The neutral silver vacancy (14-fold site) in Mg₃Ag₄Al (R-3m) (pure-element reservoirs, 32-atom supercell) was studied in r²SCAN+D3(BJ)-ATM, where its ΔEf equals 0.84 eV. A neutral lanthanum interstitial in La₅Zn₂Sn (I4/mcm) (pure-element reservoirs, 32-atom supercell) was studied in r²SCAN+SOC (remark: doubtful: it includes the strain energy of another functional's geometry), where its ΔEf equals 1.00 eV. Within PBEsol, the neutral arsenic vacancy (next to 1 Ga and 3 In) in In₅Ga₂P₄As₃ (Cm) (pure-element reservoirs, 42-atom supercell) (remark: doubtful) is found to have a ΔEf of 2.26 eV. The neutral carbon vacancy (next to 6 Hf) in HfNbCSn (P-3m1) (pure-element reservoirs, 32-atom supercell) was studied in optB88-vdW (remark: doubtful: it includes the strain energy of another functional's geometry), where its ΔEf equals 3.60 eV. Within PBEsol, a neutral Cu vacancy (4-fold site) in La3Cu4P4 (Immm) (33-atom cell, from the pure elements) is found to have a ΔEf of 0.31 eV. The neutral selenium vacancy (site 1 of 3) in ordered HfSe₁.₅Te₀.₅ (C2/m) (pure-element reservoirs, 24-atom supercell) was studied in OFR2 (remark: doubtful: it includes the strain energy of another functional's geometry), where its ΔEf equals 4.01 eV. Within HSE06, a neutral V vacancy (site 2 of 2) in monoclinic V6C5 (C2/m) (33-atom cell, V-rich) (remark: doubtful: it includes the strain energy of another functional's geometry) is found to have a ΔEf of 4.66 eV. A neutral Si-on-Ni antisite in TiNiSi4 (C2/m) (36-atom cell, from the pure elements) was studied in HSE06 (remark: doubtful: it includes the strain energy of another functional's geometry), where its ΔEf equals 3.71 eV.